DFT results

According to PBEsol ΔSCF on r2SCAN+rVV10 geometries, a Ga atom (in C2H7GaN; bonded to N and C, and to 2 O of the surface) of the adsorbed product of the step O-GaEt2* + NH3 → O-GaEt(NH2)* + C2H6 (earlier: GaEt3 binds at O-H and loses Et as C2H6) on α-cristobalite SiO2(101) surface with 4.9 single silanol groups per nm² (surface concentration Γ = 0.61 nm⁻²) (remark: its lab check passed, but had no case like this; its calibration, in a metal, may not carry over; the product may have lower forms) has a binding energy E_b of the gallium 2p3/2 level with respect to the vacuum level of the surface without adsorbates (calibrated to one measured line) of 1123.36 eV.

According to TASK on r2SCAN geometries, hydrogen-doped Ga2O3 in the α (R-3c) phase (H on 4.17% of O sites, 2.6×10²¹ H atoms per cm³) (without spin-orbit coupling, periodic arrangement of neutral dopant atoms, undoped bulk r2SCAN cell dimensions) (remark: not checked against measurements; its carriers are neither clearly free nor bound) has a calculated ΔE_g on doping (host-like band edges) of 0.331 eV.

At the r2SCAN meta-GGA level, a Ga atom (bonded to 4 O; 3.88 Å from the defect) at an O vacancy holding one H (charge +1; as H on metal; the missing O was bonded to 3 Ga; nearest metals Ga at 1.8 Å, Ga at 1.9 Å, Ga at 2.9 Å, Ga at 3.5 Å and Zn at 3.5 Å) in amorphous Ga-Zn oxide (Ga:Zn = 2:1) (remark: not checked against measurements; a learned potential made the glass; without the cell's charged background, about 0.2 eV higher per unit of positive charge; with the core hole its sign may differ) shows a Ga 1s binding energy shift in the initial-state approximation, relative to the Ga mean in the pristine film of -0.17 eV and a defect-induced initial-state shift in the Ga 1s binding energy of the same atom of 0.05 eV.

At the PBEsol on HSE06 geometries level, C on O's site next to Mg on Ga's site in beta-Ga2O3 (space group C2/m) (charge +2, spin 1/2, on the O site with 3 Ga at a mean 1.91 Å and the Ga site with 6 O at a mean 2.00 Å, about C1 symmetry, nucleus: Ga with 4 O at 1.79 to 1.94 Å, 2.67 Å from the atom with the most spin) shows a ⁶⁹Ga quadrupolar coupling constant C_Q of 36.7 MHz and a spin density integrated over the atom's Voronoi cell of 0.009 electrons.

At the BEEF-vdW on rev-vdW-DF2 geometries level, an ordered monolayer of the silanetriol C8H20O3Si (O-H* + R-Si(OH)3 → O-Si(OH)2R* + H2O, R = octyl) on hydroxylated monoclinic HfO2(-111) with 2.3 terminal and 2.3 bridging OH per nm² (molecules packed at 4.58 per nm², 2 to a cell) (remark: this kind of calculation missed its lab check; such changes were mostly too negative; the silanes aren't cross-linked) shows a work function shift relative to the uncoated surface, from the vacuum potential step in the absence of band bending of -0.96 eV.

According to HSE06 hybrid DFT, an O vacancy with added F near the interface of monoclinic HfO2(001) on amorphous SiO2 (0.2 Å into the monoclinic HfO2 from interface 1) (remark: one site in one model; the defect moves or rebonds away from this site; includes a wider rearrangement of the stack; its depth differs with its charge; this method missed its lab check) has an E_t − E_V (+1/-1, m-HfO2) of 4.40 eV.

According to rev-vdW-DF2, a 3-atom Zn cluster on the hydroxylated α-Al2O3(0001) surface (bridging OH density 15.3 nm⁻²) (lowest total energy among the structures sampled, no cluster-surface reaction) (remark: the same calculation in r2SCAN+rVV10 missed its lab check; the flat form isn't level) has a −E_form per atom of the adsorbed cluster, relative to isolated adatoms (positive = stable) of 0.05 eV, an excess energy per atom relative to the bulk metal of 0.87 eV and a cohesive energy per atom of the adsorbed cluster, including its bonding to the surface, vs. free atoms (positive = bound) of 0.23 eV.

According to RPBE on rescaled r2SCAN geometries, the V_Ti–B complex in pentatitanium trisilicide (Ti5Si3) (space group P63/mcm) (the lowest of the inequivalent Ti sites, B coordinated by 1 Si and 8 Ti, one Si relaxed from its own site onto an Ti site) (remark: not checked against measurements; a site further from the vacancy may bind it more) has a binding energy of interstitial boron to the vacancy excluding ZPE (positive for attraction) of -0.98 eV and a B–vacancy binding energy (relative to interstitial B, positive for attraction, with r2SCAN ZPE correction) of -0.95 eV.

At the HISS level, amorphous indium zinc oxide (In:Zn = 2:1 in atomic ratio) with interstitial fluorine (site where it relaxes to a fluoride ion in charge state -1, d(F–Zn) = 1.95, 2.47 Å, d(F–In) = 2.30 Å, E_F = E_CBM, μ_F = ½E(F2)) (remark: a learned potential made the glass; not checked against measurements; one site in one model; includes a lasting rearrangement of the glass) shows an E_f (q = -1) of -3.83 eV.

At the harmonic transition-state theory on optB88-vdW//rev-vdW-DF2 level, Ir(cyclo[CH2CHCHCHCHCH])(MeCp)* → Ir(MeCp)* + cyclo[CH2CHCHCHCHCH]* on Ir(100) (remark: the same calculation in rev-vdW-DF2 missed its lab check on barriers; a bond is so stretched that an adsorbate may be little more than its pieces; an adsorbate's ring lies on the surface, and has nearly left its metal; the barrier may be too low, as DFT didn't follow the whole path) shows a log10 of the forward rate coefficient in s⁻¹ at 200 °C of 8.6, a log10 of the forward rate coefficient in s⁻¹ at 300 °C of 9.3 and a log10 of the forward rate coefficient in s⁻¹ at 400 °C of 9.8.

At the r2SCAN meta-GGA level, an Al vacancy near the heterointerface of Al0.5Ga0.5N grown pseudomorphically on GaN(0001) (1.6 Å into the Al0.5Ga0.5N from interface 1, the Ga face, (0001), of GaN against Al0.5Ga0.5N, at a site bonded to 4 N, Fermi level at the VBM of GaN, against fcc Al) (remark: one site in one model; the defect moves or rebonds away from this site; not checked against measurements) shows an E_f (q = +3) of 8.95 eV.

According to HISS, the Sb-for-Si substitution in the near-interface region of SiO2 on polar-oriented 4H-SiC (site bound to 4 C in 4H-SiC, 1.3 Å from interface 2, where its (000-1) carbon face meets SiO2) (remark: one site in one model; includes a wider rearrangement of the stack; not converged with the cell's size; the same calculation in HSE06 missed its lab check) has a +1/-1 trap level above the valence band edge of 4H-SiC of 2.67 eV.

According to r2SCAN on r2SCAN+rVV10 geometries, intact adsorbed Hf(OMe)4 on hydroxylated (-111) face of monoclinic-phase ZrO2 bearing 4.5 bridging OH groups per square nanometer (surface concentration Γ = 0.75 nm⁻²) (remark: a bond of the surface opens) has a vacuum level with the adsorbate relative to that of the adsorbate-free surface of -0.26 eV.

According to rev-vdW-DF2, an ordered monolayer of the sulfonic acid C18H38O3S (R-SO3H → RSO3* + ½ H2, R = octadecyl) on unmodified TiN (100) surface (molecules packed at 3.2 per nm², 2 to a cell) (remark: this kind of calculation missed its lab check) has a monolayer thickness d between the uppermost atoms of the uncoated substrate and of the molecules, neglecting H of 15.9 Å.

According to scalar-relativistic ωB97M-V, an isolated Tc⁰–Re⁰ atom pair (lowest-energy state found, separate α and β spatial orbitals) (remark: unlike r2SCAN's) has a net number of unpaired electrons at 0.6 Å of 2 and a net number of unpaired electrons at 2 Å of 0.00.

At the PBE0-D3(BJ)/SMD//B3LYP-D4 level, the Si(SiH3)3–Cl + HF reaction in water (Si–Cl cleavage, cluster model of Si following a halogen etch) (with 3 extra explicit water molecules and 1 M etchant, via an associative route) (remark: this method missed its lab check; the change with temperature is unreliable; a lower path may exist) shows a common logarithm of the transition-state theory (TST) rate per bond per second in 1 molar etchant at 80 °C of 6.7.

According to r2SCAN meta-GGA, a Zn atom (bonded to 4 O; 2.54 Å from the defect) at interstitial H (charge -1; as a hydroxyl; nearest metals Zn at 2.2 Å, Zn at 2.4 Å, Zn at 2.4 Å, Zn at 2.5 Å and Zn at 2.6 Å) in amorphous GaZnO_x (Ga/Zn = 1/2) (remark: not checked against measurements; a learned potential made the glass; metals trap two of the electrons, and in HSE06 such forms are almost never as stable as charge +1; includes a lasting rearrangement of the glass; without the cell's charged background, about 0.2 eV higher per unit of positive charge; with the core hole its sign may differ) has a Zn 1s binding energy shift in the initial-state approximation, relative to the Zn mean in the pristine film of 0.05 eV and a defect-induced initial-state shift in the Zn 1s binding energy of the same atom of -0.14 eV.

According to r2SCAN meta-GGA, V_N near the Si3N4/GaN interface on the polar faces of GaN (1.4 Å from the Si3N4/Ga-face GaN(0001) interface (interface 1), on the GaN side) (remark: one site in one model; a metastable level in HSE06; the defect moves or rebonds away from this site; the same calculation in HSE06 missed its lab check) has a thermodynamic charge transition level ε(0/-1) referenced to the GaN valence band maximum of 1.60 eV.

At the PBEsol on r2SCAN+rVV10 geometries level, a (110)-oriented SrTiO3/SrZrO3 perovskite superlattice (repeat unit of 1 then 3 cation layers, unstressed, symmetry P21, pseudocubic cell with b ≥ a) (remark: not checked against measurements) shows a site-averaged aa component of the Sr Born effective charge tensor of 2.51 e, a site-averaged b-axis Born effective charge of strontium of 2.51 e, a mean Sr Born charge Z* parallel to the c axis of 2.49 e, a site-averaged aa component of the Ti Born effective charge tensor of 6.00 e, a site-averaged b-axis Born effective charge of titanium of 5.98 e and a mean Ti Born charge Z* parallel to the c axis of 5.10 e.

At the r2SCAN on HSE06 geometries level, N on O's site next to Si on Hf's site in HfZrO4 (space group Pc) (polar orthorhombic phase, Hf and Zr in alternate (001) planes, charge 0, spin 1/2, on the O site with 2 Hf and 1 Zr at a mean 2.11 Å, about C1 symmetry, nucleus: Si with 4 O at 1.68 to 1.98 Å and 1 N at 1.83 Å, part of the defect, 1.83 Å from the atom with the most spin) (remark: this charge is never the stable one) shows a spin density integrated over the atom's Voronoi cell of -0.013 electrons.

At the r2SCAN meta-GGA level, an O atom (of a hydroxyl; neighbours In at 2.09 Å (which has 5 O), In at 2.14 Å (6 O), In at 2.55 Å (6 O); H at 0.992 Å; 0.99 Å from the defect) at interstitial H (charge +1; as a hydroxyl; nearest metals In at 2.5 Å, In at 2.5 Å, In at 2.8 Å, In at 3.0 Å and In at 3.1 Å) in amorphous InGaO_x (In/Ga = 2/1) (remark: such values missed their lab check; a learned potential made the glass; the sign means little, as η is near 1) shows a C_Q (e²qQ/h) of ¹⁷O of 4.69 MHz and a η_Q of 0.99.

At the r2SCAN + transition-state theory level, O-site vacancy in amorphous quaternary In–Ga–Zn–O, In:Ga:Zn = 2:1:2 (sample #2, 161 atoms) (remark: a learned potential made the glass; not checked against measurements) shows a log D_0 (base 10, D_0 in cm²/s) from the Arrhenius relation D = D_0 exp(-E_a/kT), q = +2, 100 to 400 °C of -1.5.

According to HSE06 hybrid DFT, a N-on-Ga antisite in wurtzite gallium mononitride (charge -2, spin 1, about C1 symmetry, nucleus: Ga with 4 N at 1.84 to 2.01 Å, 2.79 Å from the atom with the most spin) (remark: the state is in doubt; the ground state is unsure; the isotropic part lacks core polarization) has a ⁶⁹Ga A-tensor eigenvalue of least magnitude of -9.99 MHz, a ⁶⁹Ga principal hyperfine coupling constant (second largest in magnitude) of -12.0 MHz and a gallium-69 hyperfine parameter along the principal axis of strongest coupling of -12.1 MHz.

At the HSE06 hybrid DFT level, Si-site Nb in 4H-carborundum (space group P63mc) (4H polytype, charge -1, spin 1, on the quasi-cubic site of Si, about C3v symmetry, nucleus: C with 3 Si at 1.83 to 1.84 Å and 1 Nb at 2.08 Å, 2.08 Å from the atom with the most spin, mean of 3 alike) shows a smallest-magnitude principal component of the carbon-13 HFC tensor of -5.40 MHz, a principal ¹³C hyperfine coupling constant of intermediate magnitude of -8.47 MHz, an A(¹³C) principal value (largest in magnitude) of -9.26 MHz and a part of the ¹³C hyperfine constant a_iso due to core-electron spin polarization of 0.47 MHz.

At the r2SCAN+rVV10//rev-vdW-DF2 level, gaseous AlC5H15N2 in the saturated vapor over solid Al2(NMe2)4(Me)2 (molecular crystal, P21/c, Z = 4 per primitive cell, hypothetical packing taken from the Ga analogue, ordered model of a disordered structure) (remark: the same calculation in rev-vdW-DF2 missed its lab check on differences between like compounds; melting and decomposition are ignored) shows a y_i at T_sat(1 Torr) of 9.6e-08.

According to r2SCAN+rVV10, the band of the Ga-O stretch of OH bonded to Ga (mixed with the bend of OH bonded to two Zn; the lower in wavenumber of 2 such; 2 modes per cell) at the reacting site before the step O-H* + AlMe3 → O-AlMe2* + CH4 on amorphous InGaZnO4 surface model (OH coverage = 6.9 nm⁻²) (in-plane cell area of 1.2 nm²) (remark: not checked against measurements; one small patch, and a learned potential made the glass) has an IR intensity per cell with the field normal to the surface of 30 km/mol.

According to RPBE//r2SCAN+rVV10, the etch step (*Si)SiCl3 → *SiCl + SiCl2(g) (SiCl2 leaving; once the site has reacted with 2 HCl) on Si(111) with one Cl on each top Si atom (surface area of 1.15 nm² per cell) (remark: r2SCAN+rVV10 missed its lab check on barriers; includes the strain of a crowded layer) has an activation barrier from an intermediate of 0.41 eV.

According to rev-vdW-DF2, HfSSe stacked AbC AcB on a HfS2 layer, its S side down and Se side up (S-Hf-Se) (stacking written from the bottom layer up, anion sites capitalized, lattice mismatch fully accommodated by strain) (remark: not checked against measurements) has a calculated band-gap energy of 0.5 eV.

According to DD-RSH-CAM, Al-site Sn in ordered In0.5Al0.5P (space group P-4m2) (remark: a lower state may be missing; a charge may not be stable; a further charge may be stable; this method missed its lab check) has a lowest stable charge state of -1 e.

At the HSE06 hybrid DFT level, substitutional aluminum (Al_Ga) near the interface in an amorphous Al2O3-on-InGaZnO4 stack, both layers amorphous (at a depth of 0.3 Å in amorphous InGaZnO4 from interface 2, 5-fold coordinated by O) (remark: one site in one model; a metastable level; this method missed its lab check; includes rebonding) shows a vertical transition level relative to the a-InGaZnO4 valence band maximum, q = +1 → 0 of 3.24 eV, an ionic relaxation energy in charge state 0 after a vertical transition from charge state +1 of 1.90 eV and a mass-weighted distortion ΔQ (+1/0) of 14.4 amu^½ Å.

According to DFT (PBEsol), a single Nb adatom at a close-packed step of Mo(110) (remark: the same calculation in r2SCAN+rVV10 missed its lab check on metal adatoms) has a step-foot adsorption energy, E_ads = E(slab+atom) − E(slab) − E(atom) of -7.681 eV.

According to HSE06 hybrid DFT, Sr-substituted Al site in an a-Al2O3 stack with Mo(110) electrodes on both sides and 6.2 more O per square nanometre (distance 2.4 Å to the electrode's outermost atomic plane, interface 1, bonds to 5 O, 8.9×10¹³ cm⁻²) (remark: one site in one model) has an electrons donated by the defect to the electrode (Bader) of -0.38 and a QTAIM atomic charge of Sr of 1.52 e.